DFT results

Calculations on a neutral P atom on Ge's site in H-covered Ge(110) (1.36 nm² cell) with r²SCAN+rVV10 (remark: this method missed its lab check) yield a segregation energy from the sixth atomic layer to the top atomic layer (negative if favourable) of -0.06 eV, a segregation energy from the sixth atomic layer to the second atomic layer (negative if favourable) of 0.01 eV, a segregation energy from the sixth atomic layer to the third atomic layer (negative if favourable) of 0.02 eV, a segregation energy from the sixth atomic layer to the fourth atomic layer (negative if favourable) of 0.00 eV and a segregation energy from the sixth atomic layer to the top atomic layer, with that site's H gone to the gas as ½ H2 (negative if favourable) of -1.20 eV.

Calculations on Ge⁻ formation from gaseous Ge(OH) by electron attachment with loss of neutral OH with ωB97M-V//ωB97X-D3(BJ) (remark: not checked against measurements) yield a thermochemical threshold energy at 0 K of 3.05 eV.

With RPBE//rev-vdW-DF2, we obtain for a SiH adsorbate layer on Si-terminated PtSi(011), indexed with b < a < c (surface cell area 1.58 nm²) (remark: not checked against measurements) a mean formation energy per adsorbate (12.0 per nm², against SiH4(g) and H2(g)) of 0.07 eV.

With r²SCAN+rVV10, we obtain for the reaction Si-N + H2O → Si-OH + H-N of one molecule with one Si-N bond in amorphous hydrogenated silicon carbonitride (a-SiCN:H) containing 21 at.% hydrogen (Si₄₆N₃₂C₂₆H₂₈ model) (at one 1.81 Å bond picked as typical, with the attacked Si bonded to 3 N and 1 C, and the leaving N to 3 Si at angles of 113° and 121° to the bond, at the transition state) (remark: the glass is a bond-switching model; other bonds change too; the highest of 2 saddles) a Bader charge of the attacked Si of 2.94 e, a Bader charge of the leaving N of -2.01 e, a Bader charge of the molecule's O of -1.39 e and a Bader charge of the transferred H of 0.49 e.